DFT (LDA) gives CdSnS (space group P3m1) a DOS within ~0.2 eV of EF of 0.331 states/eV per atom and an average electron speed at the Fermi level of 7.983 10⁵ m/s.
DFT-PBEsol gives D019 Ir₃Mo (-1.5% [1-100] uniaxial strain) a DOS within ~0.2 eV of EF of 0.579 states/eV per atom, a ΔE vs. the undeformed cell of 5.857 meV atom⁻¹ and a uniaxial stress (tension positive) of -8.842 GPa.
BEEF-vdW predicts that Mn₄Ta₂GeSi (space group #123) (in the V₂Mn₄GeSi lattice) has a DOS within ~0.2 eV of EF of 0.883 states/eV per atom.
DFT (r2SCAN) gives intermetallic RuCuAl₄ (space group #12) (+3% [100] uniaxial strain) a DOS within ~0.2 eV of EF of 0.228 states/eV per atom, a ΔE vs. the undeformed cell of 6.132 meV atom⁻¹ and a uniaxial stress (tension positive) of 4.382 GPa.